Within DFT-r2SCAN, an O atom (bonded to 3 In and 1 Ga; 3.69 Å from the defect) at an O vacancy holding one H (charge -1; as H on metal; the missing O was bonded to 1 In and 2 Ga; nearest metals Ga at 1.7 Å, Ga at 1.8 Å, In at 2.4 Å, Zn at 2.8 Å and Zn at 3.2 Å) in a-InGaZnO4 (remark: such values missed their lab check; a learned potential made the glass; metals trap two of the electrons, and in HSE06 such forms are almost never as stable as charge +1) is found to have a C_Q(¹⁷O) of 3.73 MHz and a quadrupolar asymmetry parameter ηQ of 0.13.
An O atom (bonded to 2 Ga and 1 Zn; 3.62 Å from the defect) at an O vacancy (charge +2; the missing O was bonded to 2 In, 1 Ga and 1 Zn; nearest metals In at 2.3 Å, In at 2.3 Å, Ga at 2.3 Å, Zn at 2.4 Å and Ga at 3.6 Å) in amorphous oxide with a metal composition of In:Ga:Zn = 3:2:1 was studied in LAK on r²SCAN geometries (remark: such values missed their lab check; a learned potential made the glass; includes a lasting rearrangement of the glass), where its C_Q(¹⁷O) equals 4.21 MHz.
Within LAK on r²SCAN geometries, an O atom (bonded to 1 In and 3 Zn; 2.45 Å from the defect) at an O vacancy with one H 3.0 Å away (charge -1; as H on metal; the missing O was bonded to 1 In and 3 Zn; the metals nearest to the vacant site are Zn at 1.4 Å, Zn at 1.5 Å, In at 2.1 Å, Zn at 2.5 Å and Zn at 3.2 Å) in amorphous In-Zn oxide (In:Zn = 1:3) (remark: such values missed their lab check; a learned potential made the glass; it may ionize in a larger cell; metals trap two of the electrons, and in HSE06 such forms are almost never as stable as charge +1) is found to have a C_Q(¹⁷O) of -2.94 MHz.
Within HSE06 on r²SCAN geometries, an O atom (bonded to 3 In and 1 Zn; 2.75 Å from the defect) at an O vacancy holding one H (charge +1; as H on metal; the missing O was bonded to 1 In, 1 Ga and 1 Zn; nearest metals Ga at 1.8 Å, Zn at 2.0 Å, In at 2.2 Å, In at 3.3 Å and In at 3.7 Å) in amorphous oxide with a metal composition of In:Ga:Zn = 10:1:1 (remark: such values missed their lab check; a learned potential made the glass; the structure isn't a minimum in HSE06; the sign means little, as η is near 1) is found to have a C_Q(¹⁷O) of 2.08 MHz.
Within DFT-r2SCAN, an O atom (bonded to 3 Ga and 1 Zn; 2.68 Å from the defect) at interstitial H (charge -1; as H on metal; nearest metals Ga at 1.6 Å, Ga at 2.4 Å, Zn at 3.0 Å, Zn at 3.2 Å and Zn at 3.3 Å) in amorphous Ga-Zn oxide (Ga:Zn = 1:2) (remark: such values missed their lab check; a learned potential made the glass; usually not the lowest form at this charge; includes a lasting rearrangement of the glass) is found to have a C_Q(¹⁷O) of 3.61 MHz and a quadrupolar asymmetry parameter ηQ of 0.62.
Within DFT-r2SCAN, an O atom (bonded to 2 Ga and 1 Zn at 1.83 to 1.92 Å) in non-crystalline Ga-Zn oxide of metal composition Ga:Zn = 5:1 (defect-free, quenched sample 7) (remark: such values missed their lab check; a learned potential made the glass) is found to have a C_Q(¹⁷O) of 6.65 MHz and a quadrupolar asymmetry parameter ηQ of 0.33.
An O atom (bonded to 3 In; 3.92 Å from the defect) at an O vacancy holding one H (charge +1; as H on metal; the missing O was bonded to 2 In and 1 Ga; nearest metals Ga at 1.9 Å, In at 2.3 Å, In at 2.6 Å, In at 3.2 Å and In at 3.4 Å) in amorphous In-Ga oxide (In:Ga = 2:1) was studied in LAK on r²SCAN geometries (remark: such values missed their lab check; a learned potential made the glass), where its C_Q(¹⁷O) equals 5.42 MHz.
An O atom (bonded to 1 In and 2 Ga; 3.82 Å from the defect) at an O vacancy holding one H (charge +1; as H on metal; the missing O was bonded to 1 In and 2 Ga; nearest metals Ga at 1.6 Å, Ga at 2.0 Å, In at 2.5 Å, Ga at 3.3 Å and Ga at 3.6 Å) in non-crystalline In-Ga oxide of metal composition In:Ga = 1:5 was studied in HSE06 on r²SCAN geometries (remark: such values missed their lab check; a learned potential made the glass), where its C_Q(¹⁷O) equals 5.07 MHz.
An O atom (bonded to 2 Ga and 1 Zn; 1.97 Å from the defect) at interstitial H (charge +1; as a hydroxyl; nearest metals Ga at 2.4 Å, Zn at 2.4 Å, Ga at 2.6 Å, Ga at 3.1 Å and Ga at 3.3 Å) in non-crystalline Ga-Zn oxide of metal composition Ga:Zn = 2:1 was studied in DFT-r2SCAN (remark: such values missed their lab check; a learned potential made the glass), where its C_Q(¹⁷O) equals -4.71 MHz and its quadrupolar asymmetry parameter ηQ equals 0.72.
Within LAK on r²SCAN geometries, an O atom (bonded to 2 Ga and 2 Zn; 3.05 Å from the defect) at an O vacancy (charge 0; the missing O was bonded to 1 Ga and 2 Zn; nearest metals Ga at 1.4 Å, Zn at 1.5 Å, Zn at 1.8 Å, Ga at 3.3 Å and Ga at 3.4 Å) in non-crystalline Ga-Zn oxide of metal composition Ga:Zn = 1:1 (remark: such values missed their lab check; a learned potential made the glass) is found to have a C_Q(¹⁷O) of -3.18 MHz.
An O atom (bonded to 4 In at 2.08 to 2.33 Å) in a-In2O3 (defect-free, quenched sample 5) was studied in HSE06 on r²SCAN geometries (remark: such values missed their lab check; a learned potential made the glass), where its C_Q(¹⁷O) equals 2.16 MHz.
An O atom (bonded to 4 In; 3.39 Å from the defect) at an O vacancy holding one H (charge +1; as H on metal; the missing O was bonded to 4 In; nearest metals In at 2.0 Å, In at 2.3 Å, In at 2.5 Å, In at 2.9 Å and Zn at 3.4 Å) in non-crystalline In-Zn oxide of metal composition In:Zn = 5:1 was studied in LAK on r²SCAN geometries (remark: such values missed their lab check; a learned potential made the glass; the sign means little, as η is near 1), where its C_Q(¹⁷O) equals 1.45 MHz.
An O atom (bonded to 3 In and 1 Zn; 3.56 Å from the defect) at interstitial H (charge +1; as a hydroxyl; nearest metals Zn at 2.5 Å, Zn at 2.5 Å, Zn at 2.5 Å, Zn at 2.6 Å and Zn at 2.8 Å) in amorphous oxide with a metal composition of In:Ga:Zn = 5:1:6 was studied in DFT-r2SCAN (remark: such values missed their lab check; a learned potential made the glass; includes a lasting rearrangement of the glass), where its C_Q(¹⁷O) equals -1.82 MHz and its quadrupolar asymmetry parameter ηQ equals 0.77.
An O atom (bonded to 3 In; 3.11 Å from the defect) at an O vacancy with one H 2.8 Å away (charge -1; as H on metal; the missing O was bonded to 3 In; the metals nearest to the vacant site are In at 1.9 Å, In at 2.0 Å, In at 2.5 Å, In at 3.1 Å and In at 3.2 Å) in amorphous In-Ga-Zn oxide (In:Ga:Zn = 4:2:3) was studied in DFT-r2SCAN (remark: such values missed their lab check; a learned potential made the glass; metals trap two of the electrons, and in HSE06 such forms are almost never as stable as charge +1), where its C_Q(¹⁷O) equals 5.43 MHz and its quadrupolar asymmetry parameter ηQ equals 0.26.
Within DFT-r2SCAN, an O atom (of a hydroxyl; neighbours Ga at 1.98 Å (which has 4 O), Zn at 2.05 Å (4 O), In at 2.23 Å (6 O); H at 1.023 Å; 1.02 Å from the defect) at interstitial H (charge +1; as a hydroxyl; nearest metals Zn at 2.4 Å, Ga at 2.5 Å, In at 2.6 Å, In at 2.8 Å and In at 2.9 Å) in amorphous oxide with a metal composition of In:Ga:Zn = 4:1:1 (remark: such values missed their lab check; a learned potential made the glass) is found to have a C_Q(¹⁷O) of -3.02 MHz and a quadrupolar asymmetry parameter ηQ of 0.42.
Within LAK on r²SCAN geometries, an O atom (bonded to 1 In, 1 Ga and 1 Zn; 3.33 Å from the defect) at an O vacancy (charge 0; the missing O was bonded to 1 In and 3 Zn; nearest metals Zn at 1.5 Å, In at 1.9 Å, Zn at 2.3 Å, Zn at 2.5 Å and Zn at 3.7 Å) in amorphous oxide with a metal composition of In:Ga:Zn = 2:1:2 (remark: such values missed their lab check; a learned potential made the glass) is found to have a C_Q(¹⁷O) of 4.98 MHz.
An O atom (bonded to 1 In, 1 Ga and 1 Zn; 2.84 Å from the defect) at an O vacancy holding two H (charge +2; as one H on metal and a hydroxyl; the missing O was bonded to 4 In; nearest metals In at 2.1 Å, In at 2.3 Å, In at 2.3 Å, In at 2.6 Å and Ga at 3.5 Å) in amorphous oxide with a metal composition of In:Ga:Zn = 3:1:2 was studied in DFT-r2SCAN (remark: such values missed their lab check; a learned potential made the glass), where its C_Q(¹⁷O) equals 4.47 MHz and its quadrupolar asymmetry parameter ηQ equals 0.48.
An O atom (bonded to 2 In and 1 Ga at 1.83 to 2.16 Å) in non-crystalline In-Ga oxide of metal composition In:Ga = 1:2 (defect-free, quenched sample 6) was studied in HSE06 on r²SCAN geometries (remark: such values missed their lab check; a learned potential made the glass), where its C_Q(¹⁷O) equals 4.30 MHz.
An O atom (bonded to 1 In and 3 Zn; 2.91 Å from the defect) at interstitial H (charge -1; as a hydroxyl; nearest metals Zn at 2.5 Å, Zn at 2.8 Å, In at 2.8 Å, In at 2.8 Å and Zn at 2.8 Å) in amorphous In-Ga-Zn oxide (In:Ga:Zn = 5:1:3) was studied in DFT-r2SCAN (remark: such values missed their lab check; a learned potential made the glass; it may ionize in a larger cell; metals trap two of the electrons, and in HSE06 such forms are almost never as stable as charge +1; includes a lasting rearrangement of the glass), where its C_Q(¹⁷O) equals 1.90 MHz and its quadrupolar asymmetry parameter ηQ equals 0.43.
An O atom (bonded to 3 In; 3.43 Å from the defect) at an O vacancy holding one H (charge -1; as H on metal; the missing O was bonded to 2 In and 2 Zn; nearest metals Zn at 1.8 Å, In at 1.8 Å, Zn at 2.3 Å, In at 2.3 Å and Zn at 3.3 Å) in non-crystalline In-Zn oxide of metal composition In:Zn = 2:1 was studied in HSE06 on r²SCAN geometries (remark: such values missed their lab check; a learned potential made the glass; the structure isn't a minimum in HSE06; it may ionize in a larger cell; metals trap two of the electrons, and in HSE06 such forms are almost never as stable as charge +1), where its C_Q(¹⁷O) equals 4.22 MHz.
An O atom (bonded to 4 Zn; 3.07 Å from the defect) (the lower in coupling of 2 such) at interstitial H (charge -1; as H on metal; nearest metals Zn at 1.6 Å, Zn at 1.7 Å, Zn at 2.8 Å, Zn at 3.1 Å and Zn at 3.2 Å) in amorphous Ga-Zn oxide (Ga:Zn = 1:5) was studied in HSE06 on r²SCAN geometries (remark: such values missed their lab check; a learned potential made the glass; usually not the lowest form at this charge; includes a lasting rearrangement of the glass), where its C_Q(¹⁷O) equals -1.84 MHz.
An O atom (bonded to 2 In and 2 Ga; 3.29 Å from the defect) at an O vacancy with one H 3.2 Å away (charge -1; as H on metal; the missing O was bonded to 3 In and 1 Ga; the metals nearest to the vacant site are Ga at 1.7 Å, In at 1.8 Å, In at 2.5 Å, Ga at 3.6 Å and Ga at 3.7 Å) in amorphous In-Ga oxide (In:Ga = 1:1) was studied in DFT-r2SCAN (remark: such values missed their lab check; a learned potential made the glass; metals trap two of the electrons, and in HSE06 such forms are almost never as stable as charge +1), where its C_Q(¹⁷O) equals 2.50 MHz and its quadrupolar asymmetry parameter ηQ equals 0.24.
An O atom (bonded to 3 Ga; 1.55 Å from the defect) at interstitial H (charge -1; as a hydroxyl; nearest metals Ga at 2.5 Å, Zn at 2.5 Å, Ga at 2.5 Å, Ga at 2.5 Å and Ga at 2.7 Å) in amorphous oxide with a metal composition of In:Ga:Zn = 1:4:1 was studied in DFT-r2SCAN (remark: such values missed their lab check; a learned potential made the glass; metals trap two of the electrons, and in HSE06 such forms are almost never as stable as charge +1; includes a lasting rearrangement of the glass), where its C_Q(¹⁷O) equals 4.50 MHz and its quadrupolar asymmetry parameter ηQ equals 0.17.
An O atom (bonded to 2 In and 1 Zn; 3.30 Å from the defect) at an O vacancy (charge +2; the missing O was bonded to 2 In and 2 Zn; nearest metals In at 2.4 Å, In at 2.4 Å, Zn at 2.6 Å, Zn at 3.4 Å and Zn at 3.5 Å) in amorphous oxide with a metal composition of In:Ga:Zn = 2:1:3 was studied in DFT-r2SCAN (remark: such values missed their lab check; a learned potential made the glass), where its C_Q(¹⁷O) equals 5.30 MHz and its quadrupolar asymmetry parameter ηQ equals 0.54.
An O atom (bonded to 4 In; 2.99 Å from the defect) at an O vacancy holding one H (charge +1; as H on metal; the missing O was bonded to 3 In and 1 Zn; nearest metals In at 2.1 Å, In at 2.2 Å, Zn at 2.2 Å, In at 2.4 Å and Ga at 2.9 Å) in amorphous In-Ga-Zn oxide (In:Ga:Zn = 3:1:1) was studied in LAK on r²SCAN geometries (remark: such values missed their lab check; a learned potential made the glass), where its C_Q(¹⁷O) equals 3.45 MHz.
An O atom (bonded to 3 In and 1 Zn; 3.26 Å from the defect) at an O vacancy holding one H (charge +1; as H on metal; the missing O was bonded to 1 In and 3 Zn; nearest metals In at 2.0 Å, Zn at 2.1 Å, Zn at 2.3 Å, Zn at 3.1 Å and Zn at 3.2 Å) in non-crystalline In-Zn oxide of metal composition In:Zn = 1:5 was studied in LAK on r²SCAN geometries (remark: such values missed their lab check; a learned potential made the glass), where its C_Q(¹⁷O) equals 1.97 MHz.
An O atom (bonded to 2 Ga; to 3 Ga without the defect; 3.41 Å from the defect) at an O vacancy (charge 0; the missing O was bonded to 4 Ga; nearest metals Ga at 1.2 Å, Ga at 1.7 Å, Ga at 2.2 Å, Ga at 2.5 Å and Ga at 3.5 Å) in a-Ga2O3 was studied in HSE06 on r²SCAN geometries (remark: such values missed their lab check; a learned potential made the glass), where its C_Q(¹⁷O) equals 5.46 MHz.
An O atom (bonded to 2 In and 2 Zn; 3.81 Å from the defect) (the lower in coupling of 2 such) at interstitial H (charge -1; as a hydroxyl; nearest metals In at 2.6 Å, In at 2.7 Å, In at 3.2 Å, In at 3.2 Å and In at 3.4 Å) in amorphous In-Zn oxide (In:Zn = 1:1) was studied in LAK on r²SCAN geometries (remark: such values missed their lab check; a learned potential made the glass; it may ionize in a larger cell; metals trap two of the electrons, and in HSE06 such forms are almost never as stable as charge +1), where its C_Q(¹⁷O) equals -3.06 MHz.
Within DFT-r2SCAN, an O atom (bonded to 2 Ga and 1 Zn; 3.29 Å from the defect) at an O vacancy (charge 0; the missing O was bonded to 1 In, 1 Ga and 2 Zn; nearest metals Ga at 1.6 Å, In at 1.6 Å, Zn at 2.7 Å, Zn at 2.9 Å and Ga at 3.1 Å) in amorphous oxide with a metal composition of In:Ga:Zn = 1:1:2 (remark: such values missed their lab check; a learned potential made the glass) is found to have a C_Q(¹⁷O) of 5.12 MHz and a quadrupolar asymmetry parameter ηQ of 0.49.
An O atom (bonded to 3 Zn at 1.87 to 1.92 Å) in non-crystalline In-Zn oxide of metal composition In:Zn = 1:2 (defect-free, quenched sample 5) was studied in HSE06 on r²SCAN geometries (remark: such values missed their lab check; a learned potential made the glass), where its C_Q(¹⁷O) equals 2.58 MHz.
Within LAK on r²SCAN geometries, an O atom (bonded to 4 In; 3.55 Å from the defect) at interstitial H (charge -1; as H on metal; nearest metals Ga at 1.6 Å, In at 2.3 Å, In at 3.0 Å, Ga at 3.4 Å and In at 3.5 Å) in amorphous In-Ga oxide (In:Ga = 3:1) (remark: such values missed their lab check; a learned potential made the glass; usually not the lowest form at this charge; includes a lasting rearrangement of the glass) is found to have a C_Q(¹⁷O) of -1.53 MHz.
Within DFT-r2SCAN, an O atom (bonded to 2 In and 2 Zn at 1.92 to 2.20 Å) in amorphous oxide with a metal composition of In:Ga:Zn = 1:1:4 (defect-free, quenched sample 6) (remark: such values missed their lab check; a learned potential made the glass) is found to have a C_Q(¹⁷O) of 1.22 MHz and a quadrupolar asymmetry parameter ηQ of 0.12.